HSE06+SOC gives hole-type charge carriers in Be2 Cu1 Ga1 Te4 (space group I$\bar{4}$2m) a Seebeck coefficient at 900 K and a carrier concentration of 1e+18 cm⁻³ of 594 μV/K, a Seebeck coefficient at 900 K and a carrier concentration of 1e+19 cm⁻³ of 398 μV/K, a Seebeck coefficient at 900 K and a carrier concentration of 1e+20 cm⁻³ of 217 μV/K and a Seebeck coefficient at 900 K and a carrier concentration of 1e+21 cm⁻³ of 87 μV/K.